Calculated properties

Calculations on the chalcopyrite CuInTe₂(110) surface (thickness t = 8.7 Å) with RPBE yield a calculated bandgap energy of 0.8 eV. Experimentally, bulk CuInTe2 (chalcopyrite, I-42d) has a band gap of 0.96 eV (300 K).
Calculations on monoclinic Ga₄N₃Cl₃ in Cm with MACE-MPA-0+D3(BJ) (machine-learned potential) yield a volume per atom of 20 Å^3/atom.
With PW91, we obtain for In substituting for Si in beta-Si3N4 in P63/m (1 in 12) (remark: doubtful) a net spin magnetization integrated over the cell of 0.379 μB and a largest on-site spin moment of 0.168 μB.
With GGA-PBEsol, we obtain for the (11-20) surface of CoAl in R-3m (9.4 Å film) a net magnetization of 0.4 μB/atom.
With HSE06, we obtain for rhombohedral BiSbScFeO₆ in R3 a net magnetization of 0.5 μB/atom.
Calculations on monoclinic LaYC₂I₂ in Cm with PBE+D3(BJ) yield a mean interlayer d-spacing of 10.55 Å.
With GGA-PBE, we obtain for trigonal AuAg₅ in P-3m1 (remark: doubtful) a near-Fermi-level density of states (DOS, window half-width ≈ 0.4 eV) of 0.249 states/eV per atom.
Calculations on a (11-20) slab of moncheite (PtTe₂) (thickness t = 6.1 Å) with SevenNet-l3i5 (machine-learned potential) yield a surface formation energy of 0.6 J/m^2.
Calculations on the alpha-GeTe(11-20) surface in R3m (thickness t = 12.7 Å) with GGA-PBE yield an electron affinity χ of 4.1 eV. In the lab, GeTe (R3m) shows an electron affinity of 4.2 eV (2e+20 carriers per cm³, from Al-Al2O3-GeTe junction, tunnelling).
Calculations on monoclinic AlGa₇P₂As₆ in Cm with GGA-PBE (remark: doubtful: it includes the strain energy of another functional's geometry) yield a heat of formation of -0.4 eV/atom.
Calculations on the (11-20) surface of GeSi2 in P-3m1 (5.8 Å film, hydrogen-capped) with SCAN yield an electron affinity χ of 3.3 eV.
Calculations on the orthorhombic InSc₂N₃(010) surface in Immm (thickness t = 9.1 Å) with GGA-PBEsol yield a mean nearest-neighbor separation of 2.210 Å, a film thickness measured between the outermost atomic centers of 6.851 Å and a min. internuclear distance of 2.157 Å.
Calculations on S phase (MgCuAl₂) with r2SCAN+D3(BJ) yield a near-Fermi-level density of states (DOS, window half-width ≈ 0.4 eV) of 0.254 states/eV per atom.
Calculations on the orthorhombic NiB(001) surface in Cmcm (thickness t = 6.0 Å) with r2SCAN+rVV10 yield a near-Fermi-level density of states (DOS, window half-width ≈ 0.2 eV) of 0.331 states/eV per atom.
Calculations on rhombohedral GeBi₂Te₄ in R-3m with vdW-DF-C09 yield a calculated bandgap energy of 0.5 eV. In the lab, GeBi2Te4 (R-3m) shows a band gap of 0.18 eV.
With GGA-PBEsol, we obtain for the InSb(110) surface (thickness t = 9.4 Å) a calculated bandgap energy of 0.7 eV. Measurements on bulk InSb (zincblende, F-43m) find a band gap of 0.17 eV (300 K).
With SevenNet-l3i5 (machine-learned potential), we obtain for a neutral Cd_Ca center in rhombohedral CaCdF₄ in R-3m (relative to the pure elements, supercell of 24 atoms) a defect formation energy of 5.2 eV.
With PBE0@PBE, we obtain for the trigonal CdZrCSe(11-20) surface in P3m1 (thickness t = 8.0 Å) a calculated bandgap energy of 2.2 eV.
Calculations on monoclinic InVSe₄ in P2/m with PBE+D3(BJ) yield a volume per atom of 22 Å^3/atom.
Calculations on a 2D sheet of monoclinic SnPtS₄ in C2/m (2 layers thick) with PBE+D3(BJ) yield an electron affinity χ of 5.0 eV.
With GGA-PBEsol, we obtain for CsSnI₂Br perovskite in P4/mmm a volume per atom of 44 Å^3/atom.
With r²SCAN, we obtain for monoclinic TiAl in C2/m a heat of formation of -0.4 eV/atom. Experimentally, TiAl (P4/mmm) has a formation enthalpy of -75 kJ/mol (298 K).
Calculations on the (0001) surface of Sr3AlN3 in P63/m (8.0 Å film) with GGA-PBEsol yield a surface formation energy of 0.6 J/m^2.
Calculations on the hexagonal BaCl₂(10-10) surface in P-62m (thickness t = 6.9 Å) with GGA-PBEsol yield a surface formation energy of 0.3 J/m^2.